Simulation summary

According to PBEsol+U, SrCaTi2O6 (Fm-3m) (remark: doubtful: the cell and its end members may not have kept one structure) has an energy of mixing from SrTiO3 and CaTiO3 in the Pm-3m structure of 2.347 meV/atom.